Simulation summary

L12 PdFe$_{3}$ [Pm$\bar{3}$m, #221] was studied in PBEsol (remark: doubtful), where its mean Fermi velocity ⟨v$_{F}$⟩ equals 2.931 10⁵ m/s.

AgW$_{3}$Ta [Cm, #8] (-1% uniaxial strain parallel to [001]) was studied in EAM (force field), where its total energy per atom referenced to zero strain equals 1.669 meV/atom and its uniaxial tensile stress (negative in compression) equals -3.188 GPa.